Computed values

orthorhombic Co-Ni-Cu-Al compound CoNi3Cu2Al6 (Amm2, No. 38), Pb_{Al} center (next to 6 Al, 2 Cu and 6 Ni), 1 of 12 replaced by DFT-HSE06 => density of electronic states g(E) within roughly 0.4 eV on either side of the Fermi level 0.241 states/eV per atom